compound & case & theory & remark & minimum bond distance r$_{min}$(Ru–Ru) [Å] & largest bond length d(Ru–Ru) [Å] & Ru(surface)-Cl(adsorbate) bond distance [Å] & Ru(surface)-Ti(adsorbate) bond distance [Å] \\
\hline
clean Ru(0001) & surface Ru atom (bonded to 9 Ru, and to Cl and Ti of the adsorbate; 0.1 Å above the adsorbate-free surface's top heavy atom) beside the adsorbed product of the step TiCl2* → TiCl* + Cl* (earlier: TiCl4 dissociates at its bond to Cl, then the fragment gives Cl to the face), surface concentration Γ = 0.99 nm⁻² & r²SCAN+rVV10 & the product may have lower forms & 2.63 & 2.82 & 2.43 & 2.54 \\